tetragonal Ag1 C1 La2 Mn1 (P4/mmm) / DFT-r2SCAN / interband ε2 (0.5 eV): 47 / interband ε2 (0.75 eV): 34 / interband ε2 (1 eV): 24 / interband ε2 (1.25 eV): 20 / interband ε2 (1.5 eV): 15 / interband ε2 (2 eV): 14
orthorhombic N1 Nb3 Pt1 (Cmcm) / DFT-r2SCAN / interband ε2 (3 eV): 17 / interband ε2 (5 eV): 12
Hf2Pd2Ge (P4/mbm) / DFT-r2SCAN / interband ε2 (3 eV): 19 / interband ε2 (5 eV): 8.7
BaSrNiZn (R3m) / r²SCAN+rVV10 / interband ε2 (0.5 eV): 81 / interband ε2 (0.75 eV): 36 / interband ε2 (1 eV): 21 / interband ε2 (1.25 eV): 22 / interband ε2 (1.5 eV): 20 / interband ε2 (2 eV): 12
tetragonal Al1 In5 La1 (P4/mmm) / DFT-r2SCAN / interband ε2 (0.5 eV): 98 / interband ε2 (0.75 eV): 58 / interband ε2 (1 eV): 50 / interband ε2 (1.25 eV): 32 / interband ε2 (1.5 eV): 25 / interband ε2 (2 eV): 16
rhombohedral Ca4 In3 (R-3) / DFT-r2SCAN / interband ε2 (0.5 eV): 91 / interband ε2 (0.75 eV): 70 / interband ε2 (1 eV): 46 / interband ε2 (1.25 eV): 24 / interband ε2 (1.5 eV): 18 / interband ε2 (2 eV): 14
orthorhombic Al2 Ca2 Zn1 (Immm) / DFT-r2SCAN / interband ε2 (3 eV): 7.7 / interband ε2 (5 eV): 5.1
Mg2ZrPd2 (Cmmm) / DFT-r2SCAN / interband ε2 (0.5 eV): 49 / interband ε2 (0.75 eV): 33 / interband ε2 (1 eV): 34 / interband ε2 (1.25 eV): 26 / interband ε2 (1.5 eV): 17 / interband ε2 (2 eV): 11
Cu2AgZn (Cmcm) / DFT-r2SCAN / interband ε2 (0.5 eV): 23 / interband ε2 (0.75 eV): 12 / interband ε2 (1 eV): 24 / interband ε2 (1.25 eV): 29 / interband ε2 (1.5 eV): 13 / interband ε2 (2 eV): 5.1
Y6C2Te3S (C2/m) / DFT-r2SCAN / interband ε2 (0.5 eV): 2.5 / interband ε2 (0.75 eV): 0.88 / interband ε2 (1 eV): 0.45 / interband ε2 (1.25 eV): 0.91 / interband ε2 (1.5 eV): 1.4 / interband ε2 (2 eV): 6.9
orthorhombic Ca1 Cu10 In1 (Pmmm) / DFT-r2SCAN / interband ε2 (3 eV): 7.8 / interband ε2 (5 eV): 4.4
tetragonal Al3 Ba1 Ga1 (I4mm) / DFT-r2SCAN / interband ε2 (3 eV): 18 / interband ε2 (5 eV): 4.4
cubic ordered CaIn0.5Al0.5 (Fm-3m) / DFT-r2SCAN / interband ε2 (3 eV): 8.3 / interband ε2 (5 eV): 4.9
hexagonal Al3 Cu1 Hf3 Si2 (P-62m) / DFT-r2SCAN / interband ε2 (3 eV): 21 / interband ε2 (5 eV): 12
Nb2Ni9Ga (P4/mmm) / DFT-r2SCAN / interband ε2 (0.5 eV): 26 / interband ε2 (0.75 eV): 38 / interband ε2 (1 eV): 43 / interband ε2 (1.25 eV): 58 / interband ε2 (1.5 eV): 54 / interband ε2 (2 eV): 38
rhombohedral S1 Se1 Ti1 (R3m) / r²SCAN+rVV10 / interband ε2 (0.5 eV): 5.3 / interband ε2 (0.75 eV): 9.9 / interband ε2 (1 eV): 9.3 / interband ε2 (1.25 eV): 10 / interband ε2 (1.5 eV): 22 / interband ε2 (2 eV): 9.2
orthorhombic Al10 Ca1 Ir2 (Cmcm) / DFT-r2SCAN / interband ε2 (0.5 eV): 41 / interband ε2 (0.75 eV): 33 / interband ε2 (1 eV): 36 / interband ε2 (1.25 eV): 35 / interband ε2 (1.5 eV): 32 / interband ε2 (2 eV): 36
KRu4O8 (I4/m) / DFT-r2SCAN / interband ε2 (3 eV): 2.7 / interband ε2 (5 eV): 4.6
hexagonal B2 In1 Nb4 S1 (P-6m2) / DFT-r2SCAN / interband ε2 (0.5 eV): 30 / interband ε2 (0.75 eV): 25 / interband ε2 (1 eV): 34 / interband ε2 (1.25 eV): 28 / interband ε2 (1.5 eV): 24 / interband ε2 (2 eV): 19
La2RhAu3Al4 (P-4m2) / DFT-r2SCAN / interband ε2 (0.5 eV): 71 / interband ε2 (0.75 eV): 48 / interband ε2 (1 eV): 33 / interband ε2 (1.25 eV): 25 / interband ε2 (1.5 eV): 17 / interband ε2 (2 eV): 13
cubic Cr4 Sc1 Ta1 (F-43m) / DFT-r2SCAN / interband ε2 (0.5 eV): 28 / interband ε2 (0.75 eV): 48 / interband ε2 (1 eV): 43 / interband ε2 (1.25 eV): 45 / interband ε2 (1.5 eV): 50 / interband ε2 (2 eV): 39
monoclinic As2 P3 Sc6 Se1 (C2/m) / DFT-r2SCAN / interband ε2 (0.5 eV): 1.0 / interband ε2 (0.75 eV): 1.4 / interband ε2 (1 eV): 3.6 / interband ε2 (1.25 eV): 7.7 / interband ε2 (1.5 eV): 9.5 / interband ε2 (2 eV): 11
monoclinic Au2 Ba1 Ga3 (C2/m) / DFT-r2SCAN / interband ε2 (0.5 eV): 86 / interband ε2 (0.75 eV): 55 / interband ε2 (1 eV): 45 / interband ε2 (1.25 eV): 32 / interband ε2 (1.5 eV): 25 / interband ε2 (2 eV): 16
orthorhombic Hf1 Mo1 Ta1 (Imma) / DFT-r2SCAN / interband ε2 (0.5 eV): 56 / interband ε2 (0.75 eV): 48 / interband ε2 (1 eV): 40 / interband ε2 (1.25 eV): 36 / interband ε2 (1.5 eV): 29 / interband ε2 (2 eV): 32
La2RuZnC (P4/mmm) / DFT-r2SCAN / interband ε2 (3 eV): 8.8 / interband ε2 (5 eV): 6.3
Ta3NbGa2B2 (P3m1) / DFT-r2SCAN / interband ε2 (0.5 eV): 30 / interband ε2 (0.75 eV): 27 / interband ε2 (1 eV): 25 / interband ε2 (1.25 eV): 25 / interband ε2 (1.5 eV): 22 / interband ε2 (2 eV): 18
orthorhombic Al5 Cu1 Rh6 (Cmmm) / DFT-r2SCAN / interband ε2 (3 eV): 12 / interband ε2 (5 eV): 4.6
rhombohedral Cu2 Ga4 Rh1 Sr1 (R-3m) / DFT-r2SCAN / interband ε2 (0.5 eV): 39 / interband ε2 (0.75 eV): 30 / interband ε2 (1 eV): 21 / interband ε2 (1.25 eV): 15 / interband ε2 (1.5 eV): 21 / interband ε2 (2 eV): 13
trigonal Se3 Zr2 (P-31c) / DFT-r2SCAN / interband ε2 (0.5 eV): 15 / interband ε2 (0.75 eV): 19 / interband ε2 (1 eV): 20 / interband ε2 (1.25 eV): 18 / interband ε2 (1.5 eV): 9.6 / interband ε2 (2 eV): 4.8
orthorhombic Mg5 Rh6 Sc1 (Cmmm) / DFT-r2SCAN / interband ε2 (0.5 eV): 52 / interband ε2 (0.75 eV): 33 / interband ε2 (1 eV): 19 / interband ε2 (1.25 eV): 11 / interband ε2 (1.5 eV): 9.1 / interband ε2 (2 eV): 14
TeSe (Pmmn) / r²SCAN+rVV10 / interband ε2 (0.5 eV): 32 / interband ε2 (0.75 eV): 12 / interband ε2 (1 eV): 5.6 / interband ε2 (1.25 eV): 4.9 / interband ε2 (1.5 eV): 5.0 / interband ε2 (2 eV): 7.4
monoclinic Au2 P2 S6 (C2/m) / r²SCAN+rVV10 / interband ε2 (0.5 eV): 33 / interband ε2 (0.75 eV): 19 / interband ε2 (1 eV): 3.6 / interband ε2 (1.25 eV): 2.4 / interband ε2 (1.5 eV): 2.8 / interband ε2 (2 eV): 2.6